{"compound": "phosphorus-doped 4H-SiC (P6_3mc) with [P_Si] = 3.8×10²⁰ cm⁻³ (0.781% of that sublattice)", "system": "dopants: neutral and periodic, site: quasi-cubic, neighbors: 4 C, lattice: undoped r2SCAN, site symmetry: 3m, SOC: off", "method": "TASK on r2SCAN geometries", "remark": "not checked against measurements; another form is close in energy, and other methods may prefer it", "v_doped/v_undoped (band velocity at the Fermi surface, supercell folding corrected)": 1, "Fermi-surface spectral weight of the unfolded band [%]": 89, "relative P weight in the band's Fermi-surface states [%]": 2.2, "percentage contribution of the replaced atom to the undoped band at the Fermi level [%]": 0.4}
{"compound": "tin-doped 4H-SiC (P6_3mc) with [Sn_Si] = 3.8×10²⁰ cm⁻³ (0.781% of that sublattice)", "system": "periodic supercell, dopant charge state q = 0, h site next to 4 C, undoped r2SCAN cell parameters, site point group 3m, SOC not included", "method": "TASK on r2SCAN geometries", "remark": "not checked against measurements; another form is close in energy, and other methods may prefer it", "CB velocity ratio (doped/undoped, corrected for zone folding, at the E_F expected for 1 e⁻ per dopant)": 0.99, "spectral weight of the unfolded conduction band at the level corresponding to one electron per dopant [%]": 99, "relative Sn weight in conduction-band states at the one-electron-per-dopant filling level [%]": 0.6, "host CB weight on the substitution site before doping (at E_F for one electron per dopant) [%]": 0.6}
{"compound": "hexagonal 2H-MoSe2 (P63/mmc) with Se sites 1.56% occupied by As (5.0×10²⁰ dopants/cm³)", "system": "non-SOC calculation, bulk layered phase, ordered array of charge-neutral dopants, undoped lattice constants from r2SCAN+rVV10", "method": "r2SCAN on r2SCAN+rVV10 geometries", "remark": "not checked against measurements", "v_doped/v_undoped (band velocity at the Fermi surface, supercell folding corrected)": 0.92, "Fermi-surface spectral weight of the unfolded band [%]": 76, "relative As weight in the band's Fermi-surface states [%]": 4.8, "percentage contribution of the replaced atom to the undoped band at the Fermi level [%]": 0.5}
{"compound": "heavily Bi-doped Si3Ge (P-4m2) with 2.08% substitution on the Ge sublattice (2.5×10²⁰ cm⁻³)", "system": "long-range-ordered alloy, regularly spaced neutral dopants, constrained to the pristine r2SCAN cell, no SO coupling", "method": "TASK on r2SCAN geometries", "remark": "not checked against measurements", "v_doped/v_undoped (band velocity at the Fermi surface, supercell folding corrected)": 1.02, "Fermi-surface spectral weight of the unfolded band [%]": 84, "relative Bi weight in the band's Fermi-surface states [%]": 6.3, "percentage contribution of the replaced atom to the undoped band at the Fermi level [%]": 0.9}
{"compound": "3C-SiC:Ge (F-43m, 1.56% of C sites, [Ge] = 7.6×10²⁰ cm⁻³)", "system": "neutral dopants on a regular lattice, r2SCAN cell of the dopant-free crystal, SOC off", "method": "HSE06 on r2SCAN geometries", "remark": "not checked against measurements", "CB velocity ratio (doped/undoped, corrected for zone folding, at the E_F expected for 1 e⁻ per dopant)": 1, "spectral weight of the unfolded conduction band at the level corresponding to one electron per dopant [%]": 97, "relative Ge weight in conduction-band states at the one-electron-per-dopant filling level [%]": 1.5, "host CB weight on the substitution site before doping (at E_F for one electron per dopant) [%]": 0.4}
{"compound": "Sb-doped InGaZnO4 (R3m, 11.1% of In sites substituted, 1.4×10²¹ cm⁻³)", "system": "host crystal with unmixed Ga and Zn layers at its undoped r2SCAN lattice constants, regularly spaced neutral dopants, without spin-orbit effects", "method": "HSE06 on r2SCAN geometries", "remark": "not checked against measurements", "CB velocity ratio (doped/undoped, corrected for zone folding, at the E_F expected for 1 e⁻ per dopant)": 0.94, "spectral weight of the unfolded conduction band at the level corresponding to one electron per dopant [%]": 80, "relative Sb weight in conduction-band states at the one-electron-per-dopant filling level [%]": 3.9, "host CB weight on the substitution site before doping (at E_F for one electron per dopant) [%]": 2.9}
{"compound": "C-doped GaAs (F-43m, 6.25% of As sites substituted, 1.4×10²¹ cm⁻³)", "system": "neutral dopants on a regular lattice, r2SCAN cell of the dopant-free crystal, SOC off", "method": "LAK on r2SCAN geometries", "remark": "not checked against measurements", "v_doped/v_undoped (band velocity at the Fermi surface, supercell folding corrected)": 0.96, "Fermi-surface spectral weight of the unfolded band [%]": 93, "relative C weight in the band's Fermi-surface states [%]": 2.4, "percentage contribution of the replaced atom to the undoped band at the Fermi level [%]": 4.4}
{"compound": "bulk Ge (Fd-3m) containing Sb_Ge defects at a site fraction of 1.56% (6.8×10²⁰ cm⁻³)", "system": "periodically repeated neutral dopants, lattice constants fixed at the undoped r2SCAN values, no SOC, L-point conduction band edge", "method": "LAK on r2SCAN geometries", "remark": "not checked against measurements", "v_doped/v_undoped (band velocity at the Fermi surface, supercell folding corrected)": 1, "Fermi-surface spectral weight of the unfolded band [%]": 98, "relative Sb weight in the band's Fermi-surface states [%]": 3.9, "percentage contribution of the replaced atom to the undoped band at the Fermi level [%]": 1.6}